GGA-PBEsol gives rhombohedral CaCu2Ga (space group #166) a mass density of 5.32 g/cm³ and a N(E_F) of 0.41 per eV per atom.
r²SCAN predicts that CrSi2 (space group Cccm) (no spin) has a mass density of 5.17 g/cm³ and an E_coh per atom of 4.52 eV/atom. Experiment gives CrSi2 (C40, P6222) a density of 4910 kg/m³, or 4.91 g/cm³.
r²SCAN predicts that Cs2MnCrS4 (space group C2) has a mass density of 3.29 g/cm³ and an E_coh per atom of 3.68 eV/atom.
r²SCAN gives tetragonal thorium germanate (space group #125) a mass density of 8.08 g/cm³, a formation energy with respect to competing phases of 30 meV/atom and an E_coh per atom of 6.52 eV/atom. As measured, ThGeO4 (scheelite (α), I41/a) has a density of 8.05 g/cm³ (X-ray density).
r2SCAN+rVV10 predicts that orthorhombic IrSbP (space group #18) has a mass density of 10.31 g/cm³, a formation energy with respect to competing phases of 61 meV/atom and an E_coh per atom of 5.23 eV/atom.
GGA-PBE gives orthorhombic SRO (space group #62) a mass density of 6.33 g/cm³, a formation energy with respect to competing phases of -5 meV/atom, an E_coh per atom of 5.33 eV/atom and a N(E_F) of 0.33 per eV per atom. Experimentally, it has a density of 6.484 g/cm³ (orthorhombic).
r2SCAN+rVV10 predicts that CsNaIn2Te4 (space group P4/nbm) has a mass density of 5.29 g/cm³, a formation energy with respect to competing phases of 30 meV/atom and an E_coh per atom of 2.95 eV/atom.
r2SCAN+rVV10 predicts that rhombohedral TlLuS2 (space group #166) has a mass density of 7.49 g/cm³, a formation energy with respect to competing phases of -44 meV/atom and an E_coh per atom of 4.96 eV/atom.
r²SCAN gives tetragonal FeCo2Al3 (space group #123) a mass density of 6.00 g/cm³, a formation energy with respect to competing phases of 11 meV/atom, an E_coh per atom of 4.58 eV/atom and a N(E_F) of 0.22 per eV per atom.
r2SCAN+rVV10 gives Li4NCl (space group R-3m) a mass density of 1.73 g/cm³, a formation energy with respect to competing phases of -7 meV/atom and an E_coh per atom of 3.13 eV/atom.
GGA-PBE predicts that tetragonal MgScAlS4 (space group #82) has a mass density of 2.18 g/cm³ and an E_coh per atom of 4.41 eV/atom.
r²SCAN predicts that rhombohedral CuGaF6 (space group #148) has a mass density of 4.62 g/cm³, a formation energy with respect to competing phases of 21 meV/atom and an E_coh per atom of 3.76 eV/atom.
r2SCAN+D3 gives monoclinic (H2O2)(Cl2)2 (space group #4) a mass density of 2.06 g/cm³.
optB86b-vdW gives monoclinic Rb2PdS3 (space group #15) a mass density of 3.74 g/cm³.
r²SCAN gives Sm4N (space group Pm-3m) a mass density of 7.77 g/cm³, a formation energy with respect to competing phases of 148 meV/atom and a N(E_F) of 0.99 per eV per atom.
GGA-PBEsol predicts that tetragonal RhIrO4 (space group #113) has a mass density of 9.57 g/cm³ and a N(E_F) of 0.48 per eV per atom.
r2SCAN+rVV10 gives tetragonal K3ReO4 (space group #121) a mass density of 4.25 g/cm³, a formation energy with respect to competing phases of 15 meV/atom and an E_coh per atom of 4.63 eV/atom.
r²SCAN gives orthorhombic KCa2Ta3O10 (space group #38) a mass density of 5.97 g/cm³, a formation energy with respect to competing phases of 54 meV/atom and an E_coh per atom of 6.72 eV/atom.
r²SCAN predicts that NaMnTiF6 (space group P312) has a mass density of 3.29 g/cm³, a formation energy with respect to competing phases of 40 meV/atom and an E_coh per atom of 4.82 eV/atom.
r2SCAN+U gives monoclinic Ni3Fe9O16 (space group #3) a mass density of 5.26 g/cm³ and a formation energy with respect to competing phases of 16 meV/atom.
r2SCAN+U+rVV10 predicts that MnBr (space group R-3m) has a mass density of 4.51 g/cm³ and a formation energy with respect to competing phases of 224 meV/atom.
GGA-PBE predicts that cubic Sc4Ni5Sn4 (space group #215) has a mass density of 6.62 g/cm³, an E_coh per atom of 4.68 eV/atom and a N(E_F) of 0.86 per eV per atom.
rev-vdW-DF2 predicts that Sc2ZrP2 (space group P-3m1) has a mass density of 4.05 g/cm³, a formation energy with respect to competing phases of 115 meV/atom and a N(E_F) of 0.35 per eV per atom.
GGA-PBE predicts that tetragonal ScV2Ga4 (space group #139) has a mass density of 6.44 g/cm³, a formation energy with respect to competing phases of -43 meV/atom, an E_coh per atom of 4.03 eV/atom and a N(E_F) of 0.50 per eV per atom.